With PBEsol, we obtain for Al at the Σ5 (210)[001] symmetric tilt grain boundary in bcc W (1.11 solute atoms/nm²) (remark: the same calculation in r2SCAN missed its lab check) a minimum segregation energy over all sites, relative to the most stable bulk W site (negative if bound) of -0.76 eV.